First-principles data

At the PBEsol on rescaled r2SCAN geometries level, interstitial H in NiAl (Pm-3m) (most stable site, H next to 2 Ni, H taken from H2 gas) (remark: not checked against measurements) shows a solution energy (without zero-point energy) of 0.53 eV and a solution energy (with zero-point energy from r2SCAN) of 0.59 eV.
At the r2SCAN+rVV10 level, one CO molecule in densified non-crystalline SiO2 (site of lowest insertion energy in one supercell, nearest atom of the unperturbed glass 2.85 Å from its center, tightest contact C–O 2.77 Å) (remark: not checked against measurements; the glass is a bond-switching model) shows a solution energy (from the free gas, negative if bound) of -0.21 eV and a zero-point correction to the solution energy of 0.04 eV.
At the r²SCAN level, W on V's site in V2N (P-31m) (remark: not checked against measurements) shows a solution energy (against bulk W and bulk V) of 1.43 eV.
According to optB86b-vdW on r2SCAN geometries, interstitial Ni in Mo2C (Pbcn) (remark: not checked against measurements) has a solution energy (against bulk Ni) of 3.01 eV.
At the r²SCAN level, an extra Y atom in amorphous Ti42C17N41 (relaxed from the largest voids, mean over sites) (remark: not checked against measurements; a learned potential made the glass) shows a solution energy (against bulk Y) of -2.91 eV.
At the r²SCAN level, O trapped at a vacancy of Si in CoSi (P213) (O next to 1 Si and 3 Co, including the vacancy's formation, O taken from O2 gas, removed Si referred to the pure element) (remark: not checked against measurements) shows a solution energy (without zero-point energy) of 1.88 eV and a solution energy (with zero-point energy) of 1.92 eV.
At the r2SCAN on r2SCAN+rVV10 geometries level, one CO molecule in a-SiCN:H with 39 at.% H (modeled as Si36N22C28H54) (site of lowest insertion energy in one supercell, nearest atom of the unperturbed glass 2.79 Å from its center, tightest contact C–H 2.69 Å) (remark: not checked against measurements; the glass is a bond-switching model; for the intact gas, which may also react with the glass) shows a solution energy (from the free gas, negative if bound) of -0.08 eV.
At the RPBE on r2SCAN geometries level, Ag on N's site in TiN (Fm-3m) (rich limits set by the pure elements or spontaneous vacancies, ignoring other compounds) (remark: not checked against measurements) shows a solution energy (Ti-rich, Ag from bulk Ag) of 5.82 eV and a solution energy (N-rich, Ag from bulk Ag) of 7.59 eV.
At the PBEsol on r2SCAN geometries level, a Cu-on-C substitution (Cu_C) in TaC (tantalum carbide) (Fm-3m, No. 225) (rich conditions defined by equilibrium with the elemental solids or by vacancy formation energies falling to zero, other intermetallic or compound phases disregarded) (remark: not checked against measurements) shows a solution energy (Ta-rich, Cu from bulk Cu) of 2.69 eV and a solution energy (C-rich, Cu from bulk Cu) of 3.12 eV.
At the RPBE on rescaled r2SCAN geometries level, a Cl interstitial defect (Cl_i) in Mo (molybdenum) (Im-3m, No. 229) (minimum-energy configuration, Cl uptake from Cl2 gas) (remark: not checked against measurements) shows a solution energy (without zero-point energy) of 6.27 eV and a solution energy (with zero-point energy from r2SCAN) of 6.34 eV.
According to r2SCAN on r2SCAN+rVV10 geometries, one He atom in Si40C44H60 model of a-SiC:H at 42 at% H (site of lowest insertion energy in one supercell, nearest atom of the unperturbed glass 2.89 Å from its center, tightest contact He–H 2.89 Å) (remark: not checked against measurements; the glass is a bond-switching model) has a solution energy (from the free gas, negative if bound) of 0.00 eV.
According to r2SCAN on r2SCAN+rVV10 geometries, one H2O molecule in hydrogenated amorphous carbon (a-C:H) with 36% H (modelled as C96H54) (at one cell's lowest site, centred 2.35 Å from the nearest atom of the undisturbed glass, closest contact H to H 1.95 Å) (remark: not checked against measurements; the glass is a bond-switching model; for the intact gas, which may also react with the glass) has a solution energy (from the free gas, negative if bound) of -0.25 eV.
At the r2SCAN+rVV10 on r2SCAN geometries level, a single Ru atom inserted into an amorphous SiN:H network with 20 at.% H (defect charge +4, EF at mid-gap, mean over cells (lowest-energy site in each)) (remark: not checked against measurements; the glass is a bond-switching model; charge or spin leaves the guest in some cells; an electronic state is unsure) shows a solution energy (against bulk Ru) of 9.64 eV and a solution energy (against a free Ru atom) of 2.97 eV.
At the DD-PBE0 on r2SCAN geometries level, an extra Cu atom in fluorosilicate glass (SiOF) with 7% F (defect charge -1, EF at mid-gap, mean over cells (lowest-energy site in each)) (remark: not checked against measurements; the glass is a bond-switching model) shows a solution energy (against a free Cu atom) of 2.68 eV.
According to RPBE on rescaled r2SCAN geometries, P bound to the Ni vacancy in NiSi (nickel monosilicide) (Pnma, No. 62) (5 Ni and 3 Si around P, one Si hop giving V_Si + Si_Ni, vacancy E_f included, P uptake from PH3 with H2 evolution, removed Ni relative to its elemental phase) (remark: not checked against measurements) has a solution energy (without zero-point energy) of 2.87 eV and a solution energy (with zero-point energy from r2SCAN) of 2.70 eV.
At the r²SCAN level, an additional copper atom in the amorphous Al3O3N matrix (defect charge +2, EF at mid-gap, mean over cells (lowest-energy site in each)) (remark: not checked against measurements; a learned potential made the glass; charge or spin leaves the guest in some cells; the glass settled further in some cells) shows a solution energy (against bulk Cu) of 2.45 eV and a solution energy (against a free Cu atom) of -1.44 eV.
At the r²SCAN level, interstitial Ag in W2C (P-31m) (remark: not checked against measurements) shows a solution energy (against bulk Ag) of 6.11 eV.
According to DD-PBE0 on r2SCAN geometries, an additional ruthenium atom in the amorphous In2O3 matrix (defect charge +4, EF at mid-gap, mean over cells (lowest-energy site in each)) (remark: not checked against measurements; a learned potential made the glass; charge or spin leaves the guest in some cells; an electronic state is unsure) has a solution energy (against a free Ru atom) of -8.43 eV.
According to r²SCAN, an additional magnesium atom in the amorphous Ta2N matrix (relaxation started from the biggest holes in the network, averaged over sites) (remark: not checked against measurements; a learned potential made the glass; the glass settled further at some sites) has a solution energy (against bulk Mg) of 0.65 eV.
According to PBEsol on rescaled r2SCAN geometries, O bound to the Si vacancy in IrSi (iridium monosilicide) (Pnma, No. 62) (O adjacent to 2 Si and 1 Ir, including the cost of creating the Si vacancy, relative to gas-phase O2 and pure silicon) (remark: not checked against measurements) has a solution energy (without zero-point energy) of 2.53 eV and a solution energy (with zero-point energy from r2SCAN) of 2.55 eV.
At the optB86b-vdW on r2SCAN geometries level, a Mg interstitial defect (Mg_i) in TaSi2 (tantalum disilicide) (P6_222, No. 180) (remark: not checked against measurements; it pushes an atom of Si off its site) shows a solution energy (against bulk Mg) of 5.03 eV.
According to RPBE on r2SCAN geometries, an additional gold atom in the amorphous TaN matrix (relaxation started from the biggest holes in the network, averaged over sites) (remark: not checked against measurements; a learned potential made the glass) has a solution energy (against bulk Au) of 0.89 eV.
According to RPBE on r2SCAN geometries, an Al interstitial defect (Al_i) in Nb4N3 (I4/mmm, No. 139) (remark: not checked against measurements) has a solution energy (against bulk Al) of 4.75 eV.
According to r²SCAN, O bound to the Al vacancy in CoAl (cobalt aluminide) (Pm-3m, No. 221) (O neighbors: 1 Co + 4 Al, one Co relocated (Co site → Al site), incl. vacancy formation energy, μ(O) from O2(g), μ(Al) from elemental Al) (remark: not checked against measurements; run without spin, though r2SCAN would give the crystal moments; run without spin, though it lies lower with spin) has a solution energy (without zero-point energy) of 1.48 eV and a solution energy (with zero-point energy) of 1.50 eV.
At the r²SCAN level, interstitial Ta in Ti2N (P42/mnm) (remark: not checked against measurements; it pushes an atom of Ti off its site) shows a solution energy (against bulk Ta) of 5.68 eV.
According to PBEsol on r2SCAN geometries, a Co-on-Ti substitution (Co_Ti) in TaTiN2 (I4_1/amd, No. 141) (chemically ordered alloy) (remark: not checked against measurements) has a solution energy (against bulk Co and bulk Ti) of 4.17 eV.
At the PBEsol on r2SCAN geometries level, a Sn-on-W substitution (Sn_W) in WSi2 (tungsten disilicide) (I4/mmm, No. 139) (remark: not checked against measurements; may not be converged with the cell's size) shows a solution energy (against bulk Sn and bulk W) of 5.98 eV.
According to rev-vdW-DF2 on r2SCAN+rVV10 geometries, one triplet O2 molecule in H-free amorphous silicon oxycarbide with 9 at.% C (Si42C10O64 model) (most stable site in a single supercell, center 3.04 Å from the nearest unperturbed host atom, shortest guest–host distance d(O–O) = 3.07 Å) (remark: not checked against measurements; the glass is a bond-switching model; the search can miss sites where the gas takes an electron or reacts) has a solution energy (from the free gas, negative if bound) of -0.29 eV.
According to r2SCAN+rVV10, one Kr atom in Si27C18O45H54 model of organosilicate glass (SiCOH) with a methyl-to-silicon ratio of 2:3 (site of lowest insertion energy in one supercell, nearest atom of the unperturbed glass 2.87 Å from its center, tightest contact Kr–H 2.97 Å) (remark: not checked against measurements; the glass is a bond-switching model) has a solution energy (from the free gas, negative if bound) of -0.24 eV and a zero-point correction to the solution energy of 0.01 eV.
At the r2SCAN+rVV10 level, one N2 molecule in amorphous H12Si108 (a-Si:H, 10 at.% H) (site of lowest insertion energy in one supercell, nearest atom of the unperturbed glass 2.22 Å from its center, tightest contact N–H 2.42 Å) (remark: not checked against measurements; a learned potential made the glass; for the intact gas, which may also react with the glass) shows a solution energy (from the free gas, negative if bound) of 0.16 eV and a zero-point correction to the solution energy of 0.04 eV.
According to PBEsol on r2SCAN geometries, a Ga-on-Ti substitution (Ga_Ti) in TiAl3 (titanium trialuminide) (I4/mmm, No. 139) (rich conditions defined by equilibrium with the elemental solids or by vacancy formation energies falling to zero, other intermetallic or compound phases disregarded) (remark: not checked against measurements) has a solution energy (Ti-rich, Ga from bulk Ga) of 2.34 eV and a solution energy (Al-rich, Ga from bulk Ga) of 0.72 eV.
According to r²SCAN, an additional magnesium atom in the amorphous Ru37Ta37N26 matrix (relaxation started from the biggest holes in the network, averaged over sites) (remark: not checked against measurements; a learned potential made the glass) has a solution energy (against bulk Mg) of 0.46 eV.